Computed values

r²SCAN+U gives RaV2F6 [P63/mmc, no. 194] a net spin moment of 0.0 μB/atom.

r²SCAN gives Na6O(SO4)2 [Fm-3m, no. 225] a net spin moment of 0.0 μB/atom.